Simulation summary

Calculations on a Zn atom (bonded to 4 O; 3.36 Å from the defect) at an O vacancy holding one H (charge +1; as H on metal; the missing O was bonded to 1 In and 3 Zn; nearest metals Zn at 1.9 Å, Zn at 1.9 Å, In at 2.4 Å, Zn at 2.8 Å and In at 3.0 Å) in amorphous oxide of In and Zn in the atomic ratio 1:2 with LAK on r2SCAN geometries (remark: such values missed their lab check; a learned potential made the glass; includes a lasting rearrangement of the glass) yield a nuclear quadrupole coupling constant C_Q of ⁶⁷Zn of 9.4 MHz.

Calculations on the Zr-O hydrolysis step in acidic wet etching of ZrO2 (modeled by the Zr(OH)3-OZr(OH)3 cluster) with aqueous H3O⁺ (3 further explicit waters, etchant at 1 mol/L, hydrolysis) with ωB97M-V/SMD//B3LYP-D4 (remark: this method missed its lab check; the metal has fewer neighbors than in many solids, so may react far more easily than its film; the metal may hold too few waters; ωB97M-V's barriers on metals are below measured ones; forms with a further bridge, which can be much lower, were left out) yield a free energy of activation ΔG_act (25 °C, max. rise from reactants or any prior minimum) of 53.5 kJ/mol and a common logarithm of the transition-state theory (TST) rate per bond per second in 1 molar etchant at 25 °C of 3.4.

With DFT-r2SCAN, we obtain for a regular Si–O bond in the interfacial region of HfO2 on Si(001) (0.1 Å into the Si from interface 2, the lower (001) face of Si against HfO2, total charge 0, reaction: Si-O + H2 → Si-H + H-O) (remark: one path at one site in one model; the products have a lower arrangement; not checked against measurements) a ΔEFS vs. neutral site + H2(g) of 1.88 eV.

Calculations on the gas-phase protolysis Ga(NH2)F2 + NH3 → Ga(NH2)2F + HF with r2SCAN-D4//ωB97X-D3(BJ) yield a 298 K reaction enthalpy of 47.6 kJ/mol.

Calculations on Au on Zr's site in monoclinic ZrO2 (P21/c) (charge +2, spin 1/2, about C1 symmetry, nucleus: Zr with 7 O at 2.03 to 2.28 Å, 2.17 Å from the atom with the most spin) with r2SCAN on HSE06 geometries yield a quadrupolar coupling constant of ⁹¹Zr of -22.4 MHz and a site spin magnetisation (Voronoi-cell integration) of -0.013 electrons.

Calculations on one impact of a neutral 50 eV Ar atom on chlorinated monoclinic HfO2(-111) bearing 2.3 terminal Cl/nm² and 6.9 μ-Cl/nm² (incident along the normal, aimed at a point 0.1 Å from the middle of the widest gap between the top atoms, on a line that passes 0.14 Å from O 0.6 Å below the top and 1.89 Å from Hf 0.1 Å below the top, slab at 0 K, at the moment of the greatest force on the projectile) with r2SCAN molecular dynamics (remark: one trajectory, not a mean) yield a F_net on the projectile of 31.2 eV/Å, a distance between the projectile and the nearest O atom of 1.44 angstrom and a projectile kinetic energy of 23.16 eV.

Calculations on intact adsorbed GaEt3 on Si(100)-(2×1) slab with one NH2 at the same end of every dimer in a row and one H at the opposite end (coverage 0.85 per nm²) with r2SCAN on r2SCAN+rVV10 geometries yield an adsorbate-induced vacuum level shift relative to the adsorbate-free surface of 0.68 eV.

Calculations on PtSe2 with a parallel MgCl2 layer on top in AbC CaB stacking (sites lettered from the bottom, anions in capitals, strained to a common lattice) with DFT (LDA) (remark: not checked against measurements) yield an interlayer sliding energy measured from the AbC AbC registry of 42.90 meV per unit cell, an interlayer spacing d (between the facing atomic planes) of 3.695 angstrom and a potential step (top vacuum minus bottom vacuum) of 98.1 mV.

With transition-state theory on HSE06-D3(BJ)//r2SCAN+rVV10 with a ωB97M-V cluster correction, we obtain for the reaction O-Mg(C5H5)* + N2H4 → O-Mg(NHNH2)* + CpH (co-reactant's ligand exchange; following O-H* + MgCp2 → O-Mg(C5H5)* + CpH; the grafted Mg is bonded to one O and one OH of the surface) on α-cristobalite SiO2(101) surface with 4.9 single silanol groups/nm² (1.63 nm² cell) (remark: r2SCAN+rVV10 missed its lab check on barriers; a lower path may exist) a log10 of the barrier-crossing rate in s⁻¹ per vacant site from the gas phase at 200 °C and 1 Torr of -1.3, a log10 of the barrier-crossing rate in s⁻¹ per vacant site from the gas phase at 300 °C and 1 Torr of -0.8, a log10 of the barrier-crossing rate in s⁻¹ per vacant site from the gas phase at 400 °C and 1 Torr of -0.5, a log10 of the first-order rate constant in s⁻¹ for barrier crossing from the adsorbed state at 100 °C of -4.4, a log10 of the first-order rate constant in s⁻¹ for barrier crossing from the adsorbed state at 200 °C of -0.9 and a log10 of the first-order rate constant in s⁻¹ for barrier crossing from the adsorbed state at 300 °C of 1.4.

Calculations on an In atom (bonded to 6 O; 3.83 Å from the defect) at interstitial H (charge -1; as H on metal; nearest metals In at 1.9 Å, In at 2.0 Å, Zn at 2.7 Å, In at 3.2 Å and In at 3.4 Å) in amorphous In-Zn oxide (In:Zn = 5:1) with HSE06 on r2SCAN geometries (remark: such values missed their lab check, which had only other elements; a learned potential made the glass; usually not the lowest form at this charge; the sign means little, as η is near 1) yield a C_Q(¹¹⁵In) of -80 MHz.

Calculations on an O atom (bonded to 1 In and 2 Ga; 3.85 Å from the defect) at an O vacancy (charge +2; the missing O was bonded to 1 In and 2 Ga; nearest metals Ga at 2.1 Å, Ga at 2.2 Å, In at 2.9 Å, In at 3.3 Å and Ga at 3.4 Å) in amorphous In-Ga oxide (In:Ga = 1:2) with LAK on r2SCAN geometries (remark: such values missed their lab check; a learned potential made the glass) yield a ¹⁷O NMR quadrupolar coupling parameter C_Q of 5.15 MHz.

Calculations on zinc blende Al0.75Sc0.25N with Hf on 2.08% of the cation sites and C on 2.08% of the anion sites (stress-free, one quasi-random Al35Sc12HfCN47 cell) with DFT-PBEsol (remark: not checked against measurements) yield an energy relative to the wurtzite-type (B4) structure of 99.7 meV per formula unit.

Calculations on an O atom (bonded to 2 In and 1 Ga; to 2 In and 2 Ga without the defect; 2.90 Å from the defect) at interstitial H (charge -1; as a hydroxyl; nearest metals Zn at 2.2 Å, Zn at 2.4 Å, Zn at 2.5 Å, In at 3.0 Å and In at 3.1 Å) in amorphous In-Ga-Zn-O (In:Ga:Zn = 3:2:1) with DFT-r2SCAN (remark: not checked against measurements; a learned potential made the glass; the structure isn't a minimum in HSE06; it may ionize in a larger cell; metals trap two of the electrons, and in HSE06 such forms are almost never as stable as charge +1; without the cell's charged background, about 0.2 eV higher per unit of positive charge; with the core hole its sign may differ) yield an initial-state O 1s binding energy relative to the average for oxygen in the defect-free film of -0.22 eV and an O 1s BE shift (initial state only, same atom, defective minus pristine) of -0.36 eV.

Calculations on the oxygen vacancy (V_O) close to the interface of arsenic-terminated GaAs(001) with Al2O3 (2.5 Å into the amorphous Al2O3 from interface 1, the upper As-terminated (001) face of GaAs against Al2O3, at a site bonded to 3 Al) with DFT-HSE06 (remark: one site in one model) yield a net spin polarization N↑ − N↓ in charge state +2 of 0.00 μ_B and a shortest Al-Al distance across the vacancy in charge state +2 of 3.08 angstrom.

With DFT-r2SCAN, we obtain for polar o-phase (Pca21) ZrO2 containing uncompensated O vacancies at a site concentration of 1.56% ((001) film at +2% biaxial strain, Zr32O63 cell, uniform polarization reversal with oxygen crossing the cation planes, through Pbcm) (remark: the same calculation in r2SCAN+rVV10 missed its lab check; real films switch at far lower fields) a forward-switching intrinsic Ec, from the steepest gradient of the energy–polarization path of 13.7 MV/cm and a backward-switching intrinsic Ec, from the steepest gradient of the energy–polarization path of 13.8 MV/cm.

With LC-ωPBE-D3(BJ)/SMD//B3LYP-D4, we obtain for the breaking of the Hf-O bond in a cluster model of HfO2, Hf(OH)3-OHf(OH)3, on reaction with H3PO4 in the aqueous phase (no further explicit waters, etchant at 1 mol/L, a path on which the metal first binds the new group) (remark: this method missed its lab check; includes the metal's uptake of water; the metal may hold too few waters; forms with a further bridge, which can be much lower, were left out) a free-energy difference at 25 °C (fifth transition state, with Hf–O cleavage, minus separated reactants) of -41.3 kJ/mol and a ΔG of the product complex vs. separated reactants (25 °C) of -50.2 kJ/mol.

With ωB97M-V//r2SCAN+rVV10, we obtain for the GeH4 + bare rutile TiO2(110) system (coverage 0.87 per nm², intact) (remark: not checked against measurements; depends on the slab's thickness; at best metastable, as a reacted form is lower in r2SCAN+rVV10) an adsorption energy, negative when adsorption is favourable of -0.51 eV.

With ωB97M-V//ωB97X-D3(BJ), we obtain for the gas-phase dissociative ionization e⁻ + CuF(hfac) → Cu(hfac)⁺ + F + 2 e⁻ (hfac: hexafluoroacetylacetonato) (remark: not checked against measurements) a thermochemical onset at 0 K of 12.54 eV.

Calculations on an O atom (bonded to 1 In and 2 Ga at 1.84 to 2.19 Å) in amorphous In-Ga-Zn-O (In:Ga:Zn = 1:4:1) (defect-free, quenched sample 4) with HSE06 on r2SCAN geometries (remark: such values missed their lab check; a learned potential made the glass) yield a ¹⁷O NMR quadrupolar coupling parameter C_Q of 5.01 MHz.

Calculations on parallel bilayer of ZnBr2 in the CdI2 structure on ZrS2, stacking AbC–BcA (sites lettered from the bottom, anions in capitals, strained to a common lattice) with r2SCAN+rVV10 (remark: not checked against measurements) yield a zone-center VBM energy with the top-side vacuum level set to zero of -6.785 eV, a VBM weight on layer 1 from the bottom of 100 %, a VBM weight on layer 2 from the bottom of 0.00 %, a CBM at M vs. vacuum (top surface) of -5.208 eV, a layer 1 character of the conduction-band minimum (bottom layer = 1) of 100 % and a layer 2 character of the conduction-band minimum (bottom layer = 1) of 0.00 %.

With RPBE on r2SCAN geometries, we obtain for palladium diffusion via vacancies in trigonal Nb2N (P-31m) (on Nb's site, paired with a vacancy of Nb) (remark: not checked against measurements) a vacancy–solute binding energy, positive for attraction of 0.25 eV.

With optB88-vdW//rev-vdW-DF2, we obtain for the reaction Ir(Me-amd)(CO)2* → Ir(CH3NC(CH3)NCH2)(CO)2* + H* on Ir(111) precovered with 23.6 B per nm² (1.61 nm² cell, Me-amd: N,N'-dimethylacetamidinate) (remark: this method puts whole depositions too far uphill; the surface itself rearranges; the layer rearranges into a higher form than its reference, and a lower one may exist; the search may have missed a lower arrangement of the layer) a reaction energy with each species adsorbed separately of -2.29 eV.

With r2SCAN-D4//ωB97X-D3(BJ), we obtain for the entrance-channel complex of the gas-phase InHF2 + BH3 → InH2F + BH2F exchange reaction (singlet) (remark: not checked against measurements) a H(298 K) − ΣH(free reactants, 298 K) of -100.4 kJ/mol.

Calculations on an O atom (bonded to 2 In and 2 Zn; 2.81 Å from the defect) at interstitial H (charge -1; as H on metal; nearest metals In at 1.8 Å, In at 1.8 Å, In at 3.2 Å, In at 3.5 Å and In at 3.6 Å) in amorphous oxide of In and Zn in the atomic ratio 2:1 with DFT-r2SCAN (remark: such values missed their lab check; a learned potential made the glass; usually not the lowest form at this charge; includes a lasting rearrangement of the glass) yield a ¹⁷O NMR quadrupolar coupling parameter C_Q of 3.77 MHz and a ηQ of 0.70.